First-principles data

Compound; Symmetry; System; Functional; Remark; Ionization energy [eV]; lab value
ordered Sc₀.₅In₀.₅N; -; (112̄0)-oriented film, around 7 angstroms thick, outermost scandium swapped out for yttrium; RPBE; -; 4.0; -
(110)-oriented NaCl-type cesium fluoride surface; -; t_film = 12.8 Å; HSE; -; 6.5; -
alpha-molybdenum trichloride; -; free-standing 2D crystal, N = 2 layers; GGA-PBEsol; doubtful: the pseudopotential, basis or grid may have caused an error; 5.3; -
(101̄0)-oriented hexagonal lithium iodate surface; -; t_film = 9.4 Å; WC; -; 6.5; -
(010)-oriented ordered Sc₀.₅Al₀.₅N surface; Pna2₁, no. 33; t_film = 13.7 Å; r²SCAN; -; 4.8; -
(010)-oriented HfCs₂S₃ surface; P2₁/m, no. 11; t_film = 7.7 Å; HSE06@PBE; -; 5.0; -
(100)-oriented AgLi₃Cl₃Br surface; I4mm, no. 107; t_film = 7.8 Å; GGA-PBE; -; 5.9; -
(110)-oriented magnesium oxide surface; F4̄3m, no. 216; t_film = 9.8 Å; GGA-PBE; -; 5.5; MgO (Fm-3m): ionisation energy = 6.7 eV (MIES)
InGaTe2; R-3m; (11-20) surface, 8.6 Å film; GGA-PBE; -; 5.0; -
(100)-oriented ScInO₃ surface; C2/m, no. 12; t_film = 5.7 Å; LDA; -; 6.2; -
ordered Hf₀.₅Zr₀.₅S₂; C2/m, no. 12; free-standing 2D crystal, 1-layer slab; PBE+D3(BJ); -; 6.4; -
(101)-oriented tetragonal thallium monoselenide surface; -; t_film = 8.1 Å; PBE0@PBE; -; 5.8; -
GaIn₂Se₃; P1, no. 1; free-standing 2D crystal, 1-layer slab; LDA; -; 6.1; -
(010)-oriented ordered Sb₂Se₁.₅Te₁.₅ surface; C2/m, no. 12; t_film = 8.3 Å; GGA-PBE; -; 4.9; -
(112̄0)-oriented anti-CdCl2-type cesium oxide surface; -; t_film = 10.3 Å; HSE06@PBE; -; 3.3; -
TiZrN₂I₂; Pmm2, no. 25; free-standing 2D crystal, N = 2 layers; LDA; doubtful; 5.5; -
(110)-oriented indium phosphide surface; -; t_film = 10.4 Å; HSE06@PBE; -; 5.6; ionisation energy = 5.69 eV (zincblende, (110) face, 300 K, photoemission)
MoWS₂Se₂; -; free-standing 2D crystal, +2.25% in-plane biaxial strain; LDA; -; 5.7; -
(101)-oriented bct carbon surface; I4/mmm, no. 139; H-passivated thin film, t = 6.5 Å; LDA; -; 3.5; -
ZrSSe; P3m1, no. 156; free-standing 2D crystal, N = 4 layers; rSCAN; doubtful; 6.2; -
Mg2ZnO3; P-3m1; (11-20) surface, 6.0 Å film; PBE+D3; -; 4.7; -
(010)-oriented ordered In₀.₅Al₀.₅N surface; Pmc2₁, no. 26; t_film = 5.8 Å; GGA-PBE; -; 5.1; -
Al2NP; R3m; (11-20) surface, 8.6 Å film; GGA-PBEsol; -; 5.0; -
ordered Hf₀.₅Zr₀.₅Se₂; C2/m, no. 12; free-standing 2D crystal, N = 2 layers; LDA; -; 5.7; -